Computed values

hydrogen interstitial (H_i) in amorphous SnO2, 156-atom cell, configuration 4 by DFT (r2SCAN) (remark: a learned potential made the glass; not checked against measurements) -> mean ΔE over all O sites (reference: most stable form found), charge +1 1.08 eV, standard deviation of the energy over all O sites, charge +1 0.42 eV